DFT results

| Formula | Symmetry | System | Theory | Remark | Result |
|---|---|---|---|---|---|
| BaGa4Pt2Rh | R-3m | (10-10) slab, 4.9 Å thick film | r²SCAN+SOC | - | D(E) averaged from about 0.2 eV below to about 0.2 eV above EF 0.453 states/eV per atom |
| Ni8P2Sc | C2/m | (001) slab, 20.2 Å thick film | vdW-DF-cx | doubtful: it includes the strain energy of another functional's geometry | surface energy 2.46 J m-2 |
| Ta2Te8ICl | P1 | - | r²SCANh | - | calculated band gap 0.70 eV |
| Ag4Ge2Sc3 | P31m | N_i^{×} defect, 27-atom supercell | DFT-HSE06 | - | D(E) averaged from about 0.4 eV below to about 0.4 eV above EF 0.344 states/eV per atom |
| Mg2Ru2Sn | P4/mbm | (100) slab, 6.6 Å thick film | r²SCAN+SOC | doubtful: it includes the strain energy of another functional's geometry | surface energy 1.54 J m-2 |
| Rh2SnY3 | P4/mmm | (101) slab, 9.7 Å thick film | DFT-HSE06 | - | D(E) averaged from about 0.2 eV below to about 0.2 eV above EF 0.388 states/eV per atom |
| As2Mg | I4122 | Ca_Mg defect, site fraction 1/8 | DFT-r2SCAN | - | a-axis lattice constant 8.023 Å; c-axis lattice parameter 4.647 Å; mean dopant–neighbour distance over the 4 closest atoms 2.880 Å; relative change in volume per atom 2.952 % |
| C40 vanadium disilicide | - | - | HISS | - | D(E) averaged from about 0.2 eV below to about 0.2 eV above EF 0.337 states/eV per atom |
| Ca2Cu4Ge3Pd | P-4m2 | - | DFT-r2SCAN | - | D(E) averaged from about 0.4 eV below to about 0.4 eV above EF 0.382 states/eV per atom |
| Al5S8Zn | I-4m2 | V_S^{×} defect (next to 3 Al and 1 Zn), 28-atom cell, chemical potentials of the pure elements | r²SCAN+D4 | doubtful: it includes the strain energy of another functional's geometry | formation energy 3.80 eV |
| Ag3MnF7 | Cm | - | DFT-PBEsol | - | a-axis lattice constant 8.573 Å; b-axis lattice constant 7.096 Å; c-axis lattice parameter 5.922 Å; ρ 5.608 g/cm³; average nearest-neighbour interatomic distance 1.948 Å; ∠(a, c) of the conventional cell 122.8 ° |
| TiPtAu | I4mm | - | vdW-DF-cx | - | D(E) averaged from about 0.4 eV below to about 0.4 eV above EF 0.475 states/eV per atom |
| AuCu3-type Pb3U | - | (111) slab, 10.9 Å thick film | optPBE-vdW | not the ground state; doubtful: the cell isn't fully relaxed | D(E) averaged from about 0.2 eV below to about 0.2 eV above EF 2.549 states/eV per atom; near-EF spin polarization 76.55 %; maximum local spin moment 2.602 Bohr magnetons |
| CrTa12 | R-3m | (10-11) slab, 9.2 Å thick film | DFT-HSE06 | doubtful: it includes the strain energy of another functional's geometry | surface energy 2.62 J m-2 |
| HgPSbSn3 | P21/m | (010) slab, 6.0 Å thick film | DFT-HSE06 | doubtful: this k-mesh is coarse for a metal | electron work function 4.38 eV |
| SrCa2Cu2 | P4/mbm | K substituting for Sr, 1 in 6 | DFT-r2SCAN | - | substitution energy E_sub 0.83 eV |